the gas-phase reaction In(MeCp)3 → In(MeCp)2 + MeCp / ωB97M(2)//PBE0-D3(BJ) (remark: not checked against measurements; a species has a lower, rearranged form) / bond dissociation enthalpy at 298 K: 212.9 kJ/mol
gas-phase reaction As(CF3)Cl2 → AsCl2 + CF3 / ωB97M-V//PBE0-D3(BJ) / bond dissociation enthalpy at 298 K: 238.7 kJ/mol / Gibbs energy of reaction at 298 K and 1 bar: 185 kJ/mol / Gibbs energy of reaction at 500 K and 1 bar: 148 kJ/mol / Gibbs energy of reaction at 700 K and 1 bar: 111 kJ/mol
gas-phase reaction Fe(C5Me5)2 → Fe(C5Me5) + C5Me5 / PBE0-D3(BJ) (remark: not checked against measurements; the functionals disagree widely) / bond dissociation enthalpy at 298 K: 393.5 kJ/mol / reaction entropy at 298 K and 1 bar: 295 J/(mol K)
gas-phase reaction AlEt3 → AlEt2 + Et / ωB97M-V//PBE0-D3(BJ) (remark: not checked against measurements) / bond dissociation enthalpy at 298 K: 328.9 kJ/mol / Gibbs energy of reaction at 298 K and 1 bar: 273 kJ/mol / Gibbs energy of reaction at 500 K and 1 bar: 234 kJ/mol / Gibbs energy of reaction at 700 K and 1 bar: 194 kJ/mol
gas-phase reaction AlMe2(CH2Ph) → AlMe2 + CH2Ph / ωB97M(2)//PBE0-D3(BJ) (remark: not checked against measurements) / bond dissociation enthalpy at 298 K: 303.1 kJ/mol
gas-phase reaction GeF4(AsH3) → GeF4 + AsH3 / ωB97M-V//PBE0-D3(BJ) (remark: not checked against measurements; a ligand is only loosely held) / bond dissociation enthalpy at 298 K: 6.9 kJ/mol / Gibbs energy of reaction at 298 K and 1 bar: -24 kJ/mol / Gibbs energy of reaction at 500 K and 1 bar: -48 kJ/mol / Gibbs energy of reaction at 700 K and 1 bar: -73 kJ/mol
gas-phase reaction InF3(OMe2) → InF3 + Me2O / PBE0-D3(BJ) (remark: this method missed its lab check) / bond dissociation enthalpy at 298 K: 106.4 kJ/mol / reaction entropy at 298 K and 1 bar: 136 J/(mol K)
gas-phase reaction Ga(dmae)3 → Ga(dmae)2 + dmae, dmae: 2-dimethylaminoethoxo / PBE0-D3(BJ) (remark: not checked against measurements) / bond dissociation enthalpy at 298 K: 372.8 kJ/mol / reaction entropy at 298 K and 1 bar: 217 J/(mol K)